Computed values

Mg3S2Se (space group No. 164), +2% (11-20) biaxial strain by HSE06@PBE => calculated smallest direct gap 3.725 eV
ilmenite-type LiNbO3 by HSE06@PBE => calculated smallest direct gap 5.867 eV; vs expt.: LiNbO3 (R3c): smallest direct gap = 4.0 eV (single crystal, 298 K, direct transition)
ordered WSe1.5Te0.5, isolated sheet, biaxial in-plane strain ε = +1.6% by RPBE => calculated smallest direct gap 1.249 eV
Na2TaNbO6 (space group R3) by mBJ => calculated smallest direct gap 3.626 eV
LiInSeTe (space group No. 24), -0.75% (001) biaxial strain by HSE06@PBE => calculated smallest direct gap 2.064 eV
Zn2HfSnO6 (space group No. 146), [0001], [11-20] shear strain component = +1.5% by PBE => calculated smallest direct gap 2.507 eV
TaNbS5 (space group No. 10) by HSE06@PBE => calculated smallest direct gap 1.270 eV
SnO2 (space group P3121) by PBEsol => calculated smallest direct gap 1.786 eV; vs expt.: SnO2 (P42/mnm): band gap = 3.6 eV (n-type)